optB88-vdW run on PtHf₃S₈ (#10), 2D sheet, 2 ML finished: calculated smallest direct gap = 1.404 eV
rev-vdW-DF2 run on CoSbS₃ (#12), 2D sheet, 2 ML finished: calculated smallest direct gap = 0.177 eV
HSEsol run on BaCaO2 (Pnma), (010) surface, 9.2 Å film finished: calculated smallest direct gap = 2.092 eV
HSE06 run on Cu₃InO₂ (#64), (010) facet, slab thickness = 11.0 Å finished: calculated smallest direct gap = 0.967 eV
HSE06 run on TlAcSe₂ (#166) finished: calculated smallest direct gap = 2.500 eV
LDA run on PtS2 (Pbca), sheet, 2 layers finished: calculated smallest direct gap = 1.654 eV
HSE06 run on SrZrO3 (C2/c), (110) surface, 11.1 Å film finished: calculated smallest direct gap = 3.588 eV
HSE06 run on ordered SrS₀.₂Se₀.₈ (#139), (100) facet, slab thickness = 4.4 Å finished: calculated smallest direct gap = 3.193 eV
HISS+SOC run on Ga3AlPSb3 (P3m1), (11-20) surface, 6.3 Å film finished: calculated smallest direct gap = 1.174 eV
HISS run on HgNaPS₄ (#82), (100) facet, slab thickness = 9.5 Å (remark: doubtful: the cells may differ in a second way, such as a distortion that only some of them made, so their differences needn't come from the stated change) finished: calculated smallest direct gap = 4.059 eV
optB88-vdW run on GeSi₈C (#160), (112̄0) facet, slab thickness = 3.7 Å finished: calculated smallest direct gap = 0.750 eV
HSE06+D3 run on TiZr₂S₃Se₃ (#8) finished: calculated smallest direct gap = 1.073 eV
HISS run on GaRaAs (#156), (112̄0) facet, slab thickness = 6.5 Å finished: calculated smallest direct gap = 0.984 eV
HSE12 run on B2NP (Pmc21), (110) surface, 7.5 Å film finished: calculated smallest direct gap = 2.664 eV
HISS run on HgTi₂Br₄ (#12), (010) facet, slab thickness = 8.6 Å finished: calculated smallest direct gap = 1.272 eV
HSE12s run on In2B2PAs3 (Cm), (010) surface, 5.6 Å film finished: calculated smallest direct gap = 0.622 eV